- Ca2ZnPtN (P4/mmm): HSE06 hybrid DFT lowest optical phonon frequency at Γ (imaginary shown as negative) 28.50 1/cm
- MgCd2BeTe4 (Pm): PET-MAD-S 1.6 (machine-learned potential) lowest optical phonon frequency at Γ (imaginary shown as negative) 29.55 1/cm